TiIn [Pmma], (001) surface, 10.2 Å film by r²SCAN+SOC => work function Φ 4.77 eV
Pb₃S₄Sn [P2₁/m], neutral vacant Pb site (Va_Pb) (site 3 of 3), 32-atom supercell, referenced to the pure elements by LDA (remark: doubtful: it includes the strain energy of another functional's geometry) => energy of formation 2.04 eV
O₂Ti₅ (001) surface [C2/c], film 5.4 angstroms in thickness by r2SCAN => electronic density of states near the Fermi level (within about 0.2 eV) 0.847 states/eV per atom
Mo₂Ta₃W (101) surface [P4/mmm], film 6.1 angstroms in thickness by r²SCAN+SOC => electronic density of states near the Fermi level (within about 0.2 eV) 0.804 states/eV per atom
CoFe₁₃Ir₂ [P4/mmm] by r²SCAN+rVV10 => mean atomic volume 12.0 Å³/atom
PdRh₄Ti₃ [P4/mmm] by r2SCAN (remark: doubtful: the average over energy may be far from the value at the Fermi level itself, and can even change the other way) => electronic density of states near the Fermi level (within about 0.4 eV) 0.557 states/eV per atom
S₅Se₅Sn₃Zr₂ [Cm] by HSE06+D3(BJ) (remark: doubtful: it includes the strain energy of another functional's geometry) => formation energy -0.93 eV per atom
CuRh₂Si [P4/mmm], neutral Si on the Cu site (Si_Cu), supercell size: 32 atoms by r²SCAN+SOC => electronic density of states near the Fermi level (within about 0.4 eV) 0.313 states/eV per atom
Bi2Sb2S3Se3, neutral S-on-Bi antisite (3-fold site) in a sheet, 30-atom cell by HSE06 => calculated largest eigenvalue gap in the neighborhood of the Fermi level 1.171 eV, calculated HOMO-LUMO gap 1.171 eV, total spin magnetic moment of the cell 1 Bohr magnetons, largest local spin magnetic moment μ_spin 0.262 Bohr magnetons
Hf₂S₆Ti, neutral vacant Ti site (Va_Ti) in a sheet, supercell size: 36 atoms by r2SCAN (remark: doubtful: the moment doesn't fit the electron count, so bands are partly filled on this k-mesh) => total spin magnetic moment of the cell 3 Bohr magnetons, largest local spin magnetic moment μ_spin 0.382 Bohr magnetons
GaIn₂PSb₂ [P3m1], neutral Ga on the P site (Ga_P), supercell size: 24 atoms by r2SCAN (remark: doubtful: the moment doesn't fit the electron count, so bands are partly filled on this k-mesh) => total spin magnetic moment of the cell 0.555 Bohr magnetons, largest local spin magnetic moment μ_spin 0.068 Bohr magnetons
Cl₃Li₂Tl (010) surface [Immm], film 10.2 angstroms in thickness by HSE06 => EA 2.36 eV
Ca₂CuPt₃ [R-3m], Cu-site Co (Co_Cu), 1 of 4 replaced by optB86b-vdW => electronic density of states near the Fermi level (within about 0.4 eV) 0.575 states/eV per atom, spin polarization near the Fermi level -12.87 %, total spin magnetic moment of the cell 2.174 Bohr magnetons, largest local spin magnetic moment μ_spin 1.542 Bohr magnetons
MgPd₆W [P4/mmm] by HSE06 => electronic density of states near the Fermi level (within about 0.4 eV) 0.267 states/eV per atom
BrCa₂N (11-20) surface [R-3m], film 3.7 angstroms in thickness by LDA => ionization potential (IP) 3.33 eV
FeHf₅Sb₂ [C2/c], Fe-site Zn (Zn_Fe), 1 of 4 replaced by PBEsol+DMFT => largest screened d-shell local moment in the paramagnetic phase 0.389 Bohr magnetons, largest instantaneous d-shell magnetic moment 1.803 Bohr magnetons
Co₃GeHf₂ [P6₃/mmc] by optPBE-vdW => electronic density of states near the Fermi level (within about 0.4 eV) 0.875 states/eV per atom
CaGeO₃ perovskite (001) surface [Pnma], film 5.3 angstroms in thickness by HSE06 (remark: doubtful: it includes the strain energy of another functional's geometry) => specific surface energy 0.89 J/m2
InGa2TeSe2 [P3m1], S substituting for Te (site 2 of 2), 1 in 8 by r2SCAN (remark: doubtful: it includes the strain energy of another functional's geometry) => substitution energy E_sub -0.63 eV
teepleite (BClH₄Na₂O₄), Cl-site F (F_Cl), 1 of 4 replaced by r2SCAN => cell parameter a 7.107 Å, c-axis length 4.775 Å, average bond length at the dopant site (4 nearest neighbors) 2.034 Å, relative variation of the volume per atom -3.643 %
Ga7AlAsSb7 [R3m], neutral Sb vacancy (site 2 of 7), 48-atom cell, from the pure elements by LDA (remark: doubtful: it includes the strain energy of another functional's geometry) => energy of formation 3.00 eV
C₃Hf₂N₄Zr₅ [Cm], neutral C on the N site (C_N) (site 3 of 4), 42-atom supercell, referenced to the pure elements by PET-MAD-S 1.6 (machine-learned potential) => energy of formation 1.35 eV
CrTiV₄ [C2/m] by OFR2 => electronic density of states near the Fermi level (within about 0.4 eV) 1.515 states/eV per atom
Fe₃Ni₂Pt₄ (100) surface [C2/m], film 3.9 angstroms in thickness by EAM (force field) => specific surface energy 2.71 J/m2